Simulation summary

ZnIn2O4 (zinc indate) (space group Pnma), T = 300 K | r2SCAN | a-axis lattice thermal conductivity of a single 100 nm grain 3.5 W m-1 K-1 | b-axis lattice thermal conductivity of a single 100 nm grain 6.9 W m-1 K-1 | c-axis κ_ph within one 100 nm crystallite 2.5 W m-1 K-1
RbSc5Te8 (space group C2/m), T = 600 K | r2SCAN+rVV10 | a-axis lattice thermal conductivity of a single 100 nm grain 0.43 W m-1 K-1 | b-axis lattice thermal conductivity of a single 100 nm grain 0.79 W m-1 K-1 | c-axis κ_ph within one 100 nm crystallite 0.37 W m-1 K-1
Ag2SnSiTe4 (space group Fmm2), at 300 K | r2SCAN+rVV10 | a-axis lattice thermal conductivity of a single 100 nm grain 0.45 W m-1 K-1 | b-axis lattice thermal conductivity of a single 100 nm grain 0.64 W m-1 K-1 | c-axis κ_ph within one 100 nm crystallite 0.28 W m-1 K-1
Mg30CdZnO32 (space group P4/mmm), T = 600 K | r2SCAN | a-axis lattice thermal conductivity of a single 100 nm grain 6.7 W m-1 K-1 | b-axis lattice thermal conductivity of a single 100 nm grain 6.7 W m-1 K-1 | c-axis κ_ph within one 100 nm crystallite 6.4 W m-1 K-1